Relaxed structures from a DFT study of the aqueous oxidation of the Si-Si bond of Si(OH)F-Si on an edge of a ten-atom cage cut from silicon and capped with H, as on a (100) face (a cluster model of silicon) by H2O2 with HF; 3 further explicit waters, its parts already together, multistep oxidation

They can include metastable forms and fragments. Learned potentials proposed many of the starting structures.

The reactants' complex (2 F, 24 H, 6 O and 10 Si atoms, singlet), relaxed in B3LYP-D4 in a continuum of water:
42
pbc="F F F"
O -1.743 -0.092 -0.425
Si -0.378 0.207 0.439
F -0.64 1.622 1.261
Si 1.374 0.527 -1.087
Si 1.589 -1.506 -2.243
Si 2.035 -3.24 -0.723
Si 4.023 -2.758 0.43
Si 3.795 -0.743 1.613
Si 3.34 0.998 0.104
Si 2.043 -0.943 3.163
Si 0.046 -1.457 2.041
Si 0.284 -3.454 0.829
O -3.868 1.261 -2.527
O -2.432 1.317 -2.619
F -4.43 2.327 -0.159
O -2.47 3.537 0.377
O -4.07 -0.143 0.748
O -1.484 3.794 -1.977
H -2.626 -0.198 0.059
H 1.019 1.636 -2.017
H 2.704 -1.41 -3.224
H 0.333 -1.785 -2.991
H 2.187 -4.521 -1.472
H 5.151 -2.649 -0.535
H 4.333 -3.863 1.38
H 5.061 -0.441 2.341
H 4.472 1.142 -0.851
H 3.186 2.285 0.838
H 1.88 0.329 3.919
H 2.358 -2.024 4.137
H -1.103 -1.543 2.988
H 0.585 -4.576 1.76
H -0.991 -3.764 0.126
H -4.072 1.728 -1.672
H -2.131 0.736 -1.868
H -3.408 2.963 0.156
H -2.05 3.727 -0.54
H -1.85 2.927 0.828
H -4.009 -0.16 1.716
H -4.305 0.789 0.513
H -1.909 4.485 -2.51
H -1.828 2.934 -2.329

The products' complex (2 F, 24 H, 6 O and 10 Si atoms, singlet), relaxed in B3LYP-D4 in a continuum of water:
42
pbc="F F F"
O -1.284 2.056 1.605
Si -0.218 0.835 1.514
F -0.351 -0.032 2.896
Si 1.958 1.598 1.216
Si 3.442 -0.178 1.608
Si 3.314 -1.834 -0.052
Si 3.778 -0.824 -2.12
Si 2.119 0.761 -2.623
Si 2.116 2.437 -0.975
Si 0.077 -0.38 -2.83
Si -0.47 -1.405 -0.791
Si 1.219 -2.895 -0.121
O -3.907 0.294 -0.999
O -0.628 -0.207 0.343
F -3.52 1.62 2.645
O -4.057 -0.388 1.504
O -2.253 2.458 -1.016
O -2.281 -2.165 2.33
H -2.716 3.302 -1.131
H 2.212 2.694 2.192
H 3.161 -0.757 2.95
H 4.83 0.361 1.621
H 4.358 -2.858 0.246
H 5.113 -0.165 -2.059
H 3.822 -1.855 -3.193
H 2.444 1.415 -3.925
H 3.398 3.188 -1.091
H 1.003 3.396 -1.21
H -1.007 0.542 -3.263
H 0.237 -1.434 -3.871
H -1.775 -2.11 -0.888
H 0.895 -3.473 1.213
H 1.283 -4.007 -1.11
H -3.565 -0.363 -1.624
H -3.383 -1.083 1.777
H -2.19 1.916 2.051
H -3.955 -0.194 0.513
H -3.824 0.546 2.05
H -1.915 2.472 -0.095
H -3.299 1.076 -1.068
H -2.629 -2.706 3.056
H -1.552 -1.654 2.724

The products' complex (2 F, 24 H, 6 O and 10 Si atoms, singlet), relaxed in B3LYP-D4 in a continuum of water:
42
pbc="F F F"
O -2.423 1.08 0.23
Si -1.536 -0.273 0.358
F -2.597 -1.489 0.19
Si -0.339 -0.471 2.349
Si 1.731 0.588 2.007
Si 3.226 -0.645 0.671
Si 3.317 -2.882 1.38
Si 1.176 -3.839 1.262
Si -0.143 -2.749 2.866
Si 0.293 -3.658 -0.909
Si 0.44 -1.477 -1.785
Si 2.639 -0.681 -1.602
O -0.526 -0.399 -0.928
O -1.505 3.289 1.268
F -2.207 5.201 -0.5
O -3.965 1.927 -1.908
O -2.091 3.788 -2.393
O 0.104 2.343 -1.851
H -2.074 1.947 0.623
H -1.099 0.241 3.414
H 1.48 1.927 1.404
H 2.375 0.799 3.334
H 4.574 -0.023 0.815
H 4.269 -3.629 0.512
H 3.806 -2.964 2.784
H 1.254 -5.287 1.613
H -1.504 -3.347 2.939
H 0.506 -2.899 4.198
H -1.112 -4.147 -0.94
H 1.107 -4.515 -1.817
H -0.048 -1.463 -3.189
H 2.756 0.672 -2.213
H 3.553 -1.609 -2.323
H -0.536 3.251 1.284
H -1.726 4.044 0.673
H -3.48 1.522 -1.152
H -2.826 3.119 -2.303
H -4.021 1.228 -2.577
H -1.256 3.258 -2.266
H -2.165 4.572 -1.379
H -0.166 1.448 -1.572
H 0.738 2.2 -2.57

An intermediate (2 F, 24 H, 6 O and 10 Si atoms, singlet), relaxed in B3LYP-D4 in a continuum of water:
42
pbc="F F F"
O 2.247 0.96 1.431
Si 1.118 0.284 0.34
F 1.429 -1.266 1.099
Si -1.216 0.016 0.688
Si -2.456 1.113 -0.974
Si -1.732 0.401 -3.092
Si -2.149 -1.902 -3.286
Si -0.954 -3.057 -1.627
Si -1.677 -2.276 0.468
Si 1.337 -2.69 -1.995
Si 1.82 -0.402 -1.798
Si 0.567 0.763 -3.405
O 1.824 2.806 -0.656
O 0.659 2.029 -0.244
F -0.372 3.471 1.39
O 1.583 0.815 3.919
O -0.366 2.466 3.938
O 0.779 -1.615 3.742
H 1.925 0.899 2.96
H -1.649 0.478 2.039
H -2.35 2.593 -0.868
H -3.902 0.765 -0.85
H -2.491 1.129 -4.152
H -1.738 -2.381 -4.637
H -3.608 -2.165 -3.141
H -1.248 -4.516 -1.74
H -3.147 -2.515 0.556
H -1.039 -3.065 1.557
H 2.147 -3.484 -1.03
H 1.668 -3.185 -3.362
H 3.277 -0.178 -2.032
H 0.857 2.226 -3.323
H 0.934 0.33 -4.783
H 1.617 2.996 -1.591
H 1.013 -1.703 2.793
H 0.061 2.86 0.688
H 0.786 1.467 3.981
H 1.234 -0.148 3.976
H -0.39 2.857 3.035
H -0.22 3.212 4.54
H 1.328 -2.265 4.208
H 2.495 1.879 1.237

An intermediate (2 F, 24 H, 6 O and 10 Si atoms, singlet), relaxed in B3LYP-D4 in a continuum of water:
42
pbc="F F F"
O 1.365 -1.536 0.691
Si 0.953 0.416 0.707
F 2.175 0.49 1.821
Si -1.323 -0.156 1.048
Si -2.653 1.532 0.106
Si -2.081 1.817 -2.154
Si -2.519 -0.197 -3.281
Si -1.205 -1.917 -2.367
Si -1.793 -2.145 -0.104
Si 1.05 -1.343 -2.69
Si 1.545 0.65 -1.553
Si 0.188 2.35 -2.437
O 1.59 3.037 0.922
O 0.475 2.1 1.061
F 0.508 0.019 4.671
O 0.8 -2.296 3.158
O -0.019 2.201 3.735
O 3.881 -1.976 0.02
H 1.18 -1.92 1.6
H -1.658 -0.312 2.492
H -2.518 2.814 0.849
H -4.09 1.135 0.162
H -2.916 2.903 -2.748
H -2.213 -0.043 -4.731
H -3.964 -0.541 -3.157
H -1.498 -3.191 -3.088
H -3.259 -2.415 -0.046
H -1.103 -3.311 0.511
H 1.942 -2.449 -2.246
H 1.269 -1.156 -4.153
H 2.985 0.994 -1.73
H 0.485 3.653 -1.777
H 0.458 2.521 -3.893
H 1.199 3.708 0.333
H 0.275 0.919 4.261
H 0.124 2.227 2.752
H 0.667 -1.492 3.703
H -0.037 -2.782 3.215
H -0.957 2.412 3.868
H 4.431 -2.365 0.718
H 3.937 -2.601 -0.721
H 2.322 -1.752 0.475
